DD-PBE0 on HSE06 geometries run on diamond (C), substitutional Ni dopant, charge +1, spin 1/2, about C2v symmetry, nucleus: C with 4 C at 1.51 to 1.55 Å, 2.62 Å from the atom with the most spin, mean of 4 alike finished: isotropic ¹³C hyperfine coupling constant = 5.45 MHz, dipolar part of the ¹³C hyperfine interaction, (A∥ − A_iso)/2 = 1.33 MHz, integrated spin magnetization in the atom's Voronoi volume = 0.009 electrons
r2SCAN on HSE06 geometries run on 4H-SiC (P63mc), Be on Si's site, 4H polytype, charge 0, spin 1, on the hexagonal site of Si, about Cs symmetry, nucleus: C with 1 Be at 1.85 Å and 3 Si at 1.86 to 1.88 Å, 3.14 Å from the atom with the most spin (remark: in a test radical the isotropic part was over 25% off the all-electron value) finished: isotropic ¹³C hyperfine coupling constant = 20.3 MHz, dipolar part of the ¹³C hyperfine interaction, (A∥ − A_iso)/2 = 8.03 MHz